At the HISS level, an interface-adjacent O vacancy for o-HfO2(100) on a-SiO2 (at a depth of 4.5 Å inside the orthorhombic HfO2, measured from interface 2, with 3 Hf nearest neighbours) (remark: one site in one model; the same calculation in HSE06 missed its lab check) shows a transition level above valence band of orthorhombic HfO2 (+2/+1) of 4.15 eV, a transition level above valence band of orthorhombic HfO2 (+1/0) of 4.70 eV and a transition level above valence band of orthorhombic HfO2 (0/-2) of 6.12 eV.
According to TASK, an interface-adjacent O vacancy for o-HfO2(100) on a-Al2O3 (interface 1, depth 4.2 Å into a-Al2O3, 3 aluminum neighbors) (remark: one site in one model; not converged with the cell's size; a lower structure may be missing; the same calculation in HSE06 missed its lab check) has a transition level above valence band of orthorhombic HfO2 (+2/0) of 3.78 eV.